Calculated properties

With LAK on r2SCAN geometries, we obtain for a Ga atom (bonded to 4 O; 2.67 Å from the defect) at an O vacancy (charge +2; the missing O was bonded to 1 In, 1 Ga and 2 Zn; nearest metals Zn at 2.2 Å, In at 2.5 Å, Ga at 2.7 Å, Zn at 3.0 Å and In at 3.5 Å) in InGaZnO₄ (amorphous, quench rate = 3 K/ps) (remark: such values missed their lab check; a learned potential made the glass; includes a lasting rearrangement of the glass) a quadrupole coupling C_Q of ⁷¹Ga of -26.2 MHz.